{"compound": "akimotoite (MgSiO3)", "space_group": "R-3", "system": "Br substituting for O, 16.7% Br", "method": "HSE06", "mean distance from the doped site to its 3 nearest neighbours [Å]": 2.744, "change in volume per atom [%]": 67.55}
{"compound": "KAuI₄O₁₂", "space_group": "P1", "system": "Sn_{I} center (site 3 of 4), dopant: Sn, 8.33%", "method": "r2SCAN", "mean distance from the doped site to its 3 nearest neighbours [Å]": 2.015, "change in volume per atom [%]": -4.531}
{"compound": "4Hb-TaSe₂", "system": "Br_{Se} center (site 2 of 2), substituted fraction x = 1/32", "method": "r²SCAN+D3(BJ)", "remark": "doubtful: the cells may differ in a second way, such as a distortion that only some of them made, so their differences needn't come from the stated change", "mean distance from the doped site to its 3 nearest neighbours [Å]": 2.723}
{"compound": "1T-NbS₂", "space_group": "P3̄m1", "system": "Ge_{S} center, substituted fraction x = 1/18", "method": "r²SCAN+D3(BJ)", "remark": "doubtful", "mean distance from the doped site to its 3 nearest neighbours [Å]": 2.747}
{"compound": "ordered GaTe₀.₅Se₀.₁₂₅S₀.₃₇₅", "space_group": "Pm", "system": "Br_{Te} center (site 4 of 4), substituted fraction x = 1/8", "method": "r²SCAN+D3(BJ)", "remark": "doubtful: the k-mesh, or the interpolation on it, may be too coarse", "mean distance from the doped site to its 3 nearest neighbours [Å]": 2.672}
{"compound": "BaV2O6", "space_group": "C2/m", "system": "P substituting for O (site 2 of 3), 1 in 36", "method": "PBEsol", "mean distance from the doped site to its 3 nearest neighbours [Å]": 2.531, "change in volume per atom [%]": -0.315}
{"compound": "CsB₂TaO₆", "space_group": "Pmn2₁", "system": "Ga_{B} center, dopant: Ga, 12.5%", "method": "HSE06", "mean distance from the doped site to its 3 nearest neighbours [Å]": 1.827, "change in volume per atom [%]": -0.528}
{"compound": "TiSn₃SSe₇", "space_group": "Pm", "system": "Sb_{Se} center (site 3 of 7), substituted fraction x = 1/14", "method": "r²SCAN+D3(BJ)", "remark": "doubtful: a label or description may not fit the structure that was computed", "mean distance from the doped site to its 3 nearest neighbours [Å]": 2.624}
{"compound": "Ba₄PI₅", "space_group": "P1̄", "system": "Te_{I} center (site 3 of 3), substituted fraction x = 1/15", "method": "r2SCAN", "remark": "doubtful: the cells may differ in a second way, such as a distortion that only some of them made, so their differences needn't come from the stated change", "mean distance from the doped site to its 3 nearest neighbours [Å]": 3.336, "change in volume per atom [%]": -3.434}
{"compound": "Ti₅V₃Al₂N₆ (titanium vanadium aluminum nitride)", "space_group": "P3m1", "system": "Bi_{Ti} center (site 2 of 5), dopant: Bi, 20%", "method": "r2SCAN", "mean distance from the doped site to its 3 nearest neighbours [Å]": 2.937, "change in volume per atom [%]": 11.92}
{"compound": "orthorhombic AlBN2", "space_group": "#44", "system": "Zn dopant on a B site (site 1 of 3), Zn doping level: 12.5%", "method": "r²SCAN+D3(BJ)", "mean distance from the doped site to its 3 nearest neighbours [Å]": 1.791}
{"compound": "Ba2BiTaO6", "space_group": "R-3", "system": "Hf substituting for Ba, 1 in 8", "method": "PBEsol", "mean distance from the doped site to its 3 nearest neighbours [Å]": 2.096, "change in volume per atom [%]": 0.406}